Calculated properties

We ran ωB97M-V//ωB97X-D3(BJ) on the gas-phase ion-pair formation e⁻ + Co(acac)(C2H4) → Co(acac)⁻ + C2H4⁺ + e⁻ (acac: acetylacetonato) (remark: not checked against measurements) and found that its thermochemical threshold energy at 0 K is 11.48 eV.
We ran CCSD(T)//ωB97X-D3(BJ) on the gas-phase dissociative ionization e⁻ + GaBr3(NCMe) → GaBr3 + MeCN⁺ + 2 e⁻ (NCMe: acetonitrile) (remark: not checked against measurements) and found that its thermochemical threshold energy at 0 K is 12.99 eV.
We ran CCSD(T)//ωB97X-D3(BJ) on the gas-phase dissociative electron attachment e⁻ + InMe2(SiCl3) → InMe(SiCl3) + CH3⁻ (remark: not checked against measurements) and found that its thermochemical threshold energy at 0 K is 2.64 eV.
We ran CCSD(T)//ωB97X-D3(BJ) on the gas-phase dissociative electron attachment e⁻ + MoCl3(NMe2) → MoCl2(NMe2) + Cl⁻ (remark: not checked against measurements) and found that its thermochemical threshold energy at 0 K is -0.13 eV.
When the gas-phase dissociative electron attachment e⁻ + TaCl4Br → TaCl4⁻ + Br is calculated with CCSD(T)//ωB97X-D3(BJ) (remark: not checked against measurements; a ground state's spin is unsure), the thermochemical threshold energy at 0 K is 1.09 eV.
We ran r²SCAN-D4//ωB97X-D3(BJ) on the gas-phase dipolar dissociation e⁻ + NbF₅(thf) → NbF₅⁻ + THF⁺ + e⁻ (thf: tetrahydrofuran) (remark: not checked against measurements) and found that its thermochemical threshold energy at 0 K is 8.51 eV.
When the gas-phase ion-pair formation e⁻ + Cu(nacnac)(SMe2) → Cu(SMe2)⁻ (as loosely held pieces) + nacnac⁺ (rearranged) + e⁻ (nacnac: N,N'-dimethyl-2,4-pentanediiminato) is calculated with B2GP-PLYP-D3(BJ)//ωB97X-D3(BJ) (remark: not checked against measurements; a ground state's spin is unsure), the thermochemical threshold energy at 0 K is 7.81 eV.
When the gas-phase dissociative ionization e⁻ + CrCp(CO)(NO) → Cr(CO)(NO)⁺ + Cp + 2 e⁻ is calculated with ωB97M-V//ωB97X-D3(BJ) (remark: not checked against measurements; spin-contaminated), the thermochemical threshold energy at 0 K is 10.59 eV.
When the gas-phase ion-pair formation e⁻ + BCl2(NMe2) → BCl2⁻ + NMe2⁺ (rearranged) + e⁻ is calculated with CCSD(T)//ωB97X-D3(BJ) (remark: not checked against measurements), the thermochemical threshold energy at 0 K is 9.70 eV.
When the gas-phase dissociative electron attachment e⁻ + RhCp(vtms) → Rh(vtms) + Cp⁻ (vtms: vinyltrimethylsilane) is calculated with PBE0-D3(BJ)//ωB97X-D3(BJ) (remark: not checked against measurements), the thermochemical threshold energy at 0 K is 1.77 eV.
When the gas-phase dissociative ionization e⁻ + Co(EtCp)F → CoF⁺ + EtCp + 2 e⁻ is calculated with PBE0-D3(BJ)//ωB97X-D3(BJ) (remark: not checked against measurements), the thermochemical threshold energy at 0 K is 12.14 eV.
We ran CCSD(T)//ωB97X-D3(BJ) on the reaction WOF₄(AsH₃)(g) + e⁻ → WF₄(AsH₃)⁺(g) + O(g) + 2e⁻ (remark: not checked against measurements; some of this molecule's thresholds have a large triples correction) and found that its thermochemical threshold energy at 0 K is 15.01 eV.
When the gas-phase dissociative electron attachment e⁻ + Nb(O)H(OiPr)2 → Nb(O)H(OiPr) + OiPr⁻ is calculated with PBE0-D3(BJ)//ωB97X-D3(BJ) (remark: not checked against measurements), the thermochemical threshold energy at 0 K is 3.20 eV.
We ran B2GP-PLYP-D3(BJ)//ωB97X-D3(BJ) on the gas-phase dissociative ionization e⁻ + ScCl3(PMe3) → ScCl3⁺ + PMe3 + 2 e⁻ (remark: not checked against measurements) and found that its thermochemical threshold energy at 0 K is 12.67 eV.
We ran r²SCAN-D4//ωB97X-D3(BJ) on the gas-phase dissociative electron attachment e⁻ + BMe2Ph → BMePh⁻ + CH3 (remark: not checked against measurements; a ground state's spin is unsure) and found that its thermochemical threshold energy at 0 K is 3.71 eV.
When the gas-phase dissociative ionization e⁻ + Mg(NHMe)(NEtMe) → Mg(NEtMe)⁺ (rearranged) + NHMe + 2 e⁻ is calculated with B2GP-PLYP-D3(BJ)//ωB97X-D3(BJ) (remark: not checked against measurements), the thermochemical threshold energy at 0 K is 9.80 eV.
When the gas-phase dissociative electron attachment e⁻ + As(NEt2)2(OH) → As(NEt2)(OH) + NEt2⁻ is calculated with B2GP-PLYP-D3(BJ)//ωB97X-D3(BJ) (remark: not checked against measurements), the thermochemical threshold energy at 0 K is 1.85 eV.
When the gas-phase dissociative ionization e⁻ + PtCl2(PMe3) → PtCl2 + PMe3⁺ + 2 e⁻ is calculated with PBE0-D3(BJ)//ωB97X-D3(BJ) (remark: not checked against measurements), the thermochemical threshold energy at 0 K is 10.66 eV.
When the gas-phase dissociative ionization e⁻ + NbCl4(NHtBu) → NbCl3(NHtBu)⁺ + Cl + 2 e⁻ is calculated with PBE0-D3(BJ)//ωB97X-D3(BJ) (remark: not checked against measurements), the thermochemical threshold energy at 0 K is 9.93 eV.
We ran ωB97M-V//ωB97X-D3(BJ) on the gas-phase dissociative ionization e⁻ + InCl2(hfac) → InCl2⁺ + hfac + 2 e⁻ (hfac: hexafluoroacetylacetonato) (remark: not checked against measurements) and found that its thermochemical threshold energy at 0 K is 11.88 eV.
When the gas-phase dissociative ionization e⁻ + WHEt5 → WEt5⁺ + H + 2 e⁻ is calculated with r²SCAN-D4//ωB97X-D3(BJ) (remark: not checked against measurements), the thermochemical threshold energy at 0 K is 7.98 eV.
When the gas-phase ion-pair formation e⁻ + AlH(NMe2)2 → AlH(NMe2)⁻ + NMe2⁺ (rearranged) + e⁻ is calculated with PBE0-D3(BJ)//ωB97X-D3(BJ) (remark: not checked against measurements), the thermochemical threshold energy at 0 K is 8.59 eV.
When the gas-phase dissociative ionization e⁻ + HfH(NMe2) → HfH + NMe2⁺ (rearranged) + 2 e⁻ is calculated with PBE0-D3(BJ)//ωB97X-D3(BJ) (remark: not checked against measurements; the spin-orbit correction may lower a closed shell slightly too much), the thermochemical threshold energy at 0 K is 9.97 eV.
We ran r²SCAN-D4//ωB97X-D3(BJ) on the gas-phase dissociative electron attachment e⁻ + TeMe(OSiMe3) → Te(OSiMe3) + CH3⁻ (remark: not checked against measurements) and found that its thermochemical threshold energy at 0 K is 2.17 eV.
When the gas-phase dissociative ionization e⁻ + Cu(acac)(NMe3) → Cu(acac) + NMe3⁺ + 2 e⁻ (acac: acetylacetonato) is calculated with B2GP-PLYP-D3(BJ)//ωB97X-D3(BJ) (remark: not checked against measurements), the thermochemical threshold energy at 0 K is 9.09 eV.
When the gas-phase dissociative electron attachment e⁻ + Mo(NtBu)Cl → Mo(NtBu) + Cl⁻ is calculated with CCSD(T)//ωB97X-D3(BJ) (remark: not checked against measurements; some of this molecule's thresholds have a large triples correction; a ground state's spin is unsure; spin-contaminated), the thermochemical threshold energy at 0 K is 1.43 eV.
When the reaction CrOF₄(g) + e⁻ → CrF₄⁻(g) + O(g) is calculated with CCSD(T)//ωB97X-D3(BJ) (remark: not checked against measurements; some of this molecule's thresholds have a large triples correction), the thermochemical threshold energy at 0 K is -1.25 eV.
When the gas-phase dissociative electron attachment e⁻ + PdCl2(tmeda) → PdCl(tmeda)⁻ (rearranged) + Cl (tmeda: tetramethylethylenediamine) is calculated with r²SCAN-D4//ωB97X-D3(BJ) (remark: not checked against measurements), the thermochemical threshold energy at 0 K is 2.59 eV.
We ran ωB97M-V//ωB97X-D3(BJ) on the gas-phase dissociative ionization e⁻ + PtCl2(tmeda) → PtCl2 + tmeda⁺ + 2 e⁻ (tmeda: tetramethylethylenediamine) (remark: not checked against measurements) and found that its thermochemical threshold energy at 0 K is 10.60 eV.
When the gas-phase dissociative ionization e⁻ + Cu(nacnac)(NCMe) → Cu(NCMe) + nacnac⁺ (rearranged) + 2 e⁻ (NCMe: acetonitrile, nacnac: N,N'-dimethyl-2,4-pentanediiminato) is calculated with r²SCAN-D4//ωB97X-D3(BJ) (remark: not checked against measurements), the thermochemical threshold energy at 0 K is 8.87 eV.
We ran B2GP-PLYP-D3(BJ)//ωB97X-D3(BJ) on the gas-phase ion-pair formation e⁻ + Hf(OMe)4(NMe3) → Hf(OMe)3(NMe3)⁺ + OCH3⁻ + e⁻ (remark: not checked against measurements) and found that its thermochemical threshold energy at 0 K is 7.48 eV.
We ran r²SCAN-D4//ωB97X-D3(BJ) on the gas-phase dissociative ionization e⁻ + Cu(acac)(PMe3) → Cu(acac) + PMe3⁺ + 2 e⁻ (acac: acetylacetonato) (remark: not checked against measurements) and found that its thermochemical threshold energy at 0 K is 9.62 eV.